According to MACE-MPA-0 (machine-learned potential), HfCo4Al5 (P4/mmm) has a bulk modulus B of 173 GPa. According to PBEsol, V5RuGe2 (P-4m2) has a mean atomic volume of 13 Å^3/atom.